First-principles data

Formula, Symmetry, System, experiment, Functional, Calculated E_gap [eV]
defect chalcopyrite CdGa2S4, -, -, "band gap = 3.44 eV (single crystal, photoelectric measurements)", HSE, 3.35
Bi1 Cs1 Na2, "Pmmn, orthorhombic", 6 GPa, -, optB88-vdW, 0.57
Al1 B1 N2, "P-4m2, tetragonal", -1.5% [100] uniaxial strain, -, SCAN+rVV10, 2.99
Ba1 Ge1 P1 Rh2, "Fmm2, orthorhombic", -, -, PBEsol+DMFT, 0.00
Ga1 Ir1 Mg1 Ti1, "F-43m, cubic", +1% [111] uniaxial strain, -, r2SCAN+SOC, 1.11
Hg3Zn3Se3STe2, Cm, -, -, r2SCAN+D3(BJ), 0.36
CdZn5S4Se2, P3m1, on the lattice of MgZn5S4Se2, -, DD-PBE0, 2.05
In1 Nb5, "P-62m, hexagonal", -, -, optB86b-vdW, 0.00
As3 Mo1 Ta1 W1, "R3, rhombohedral", -, -, HISS+SOC, 0.00
H6 K1 Mg1 Rh1, "F-43m, cubic", -, -, TPSSh, 4.07
lime (CaO), -, +1.6% (111) biaxial strain, "unstrained CaO (Fm-3m): band gap = 6.9 eV (direct, from optical data)", r2SCAN+D3(BJ)-ATM, 4.14
F6 Nb1 V1, "I4/mmm, tetragonal", +3% (001) biaxial strain, -, WC, 0.00
Ca5 Mg1 Te6, "P31m, trigonal", -, -, r²SCAN, 2.37
In2 S1 Se5, "P1, triclinic", -1% [001] uniaxial strain, -, rVV10, 0.30
O5 Sr1 W1 Zn1, "C2/c, monoclinic", -, -, HSE, 4.08
Ir1 Pt1, "P4/nmm, tetragonal", constrained to the FePt lattice, -, PBEsol+SOC, 0.00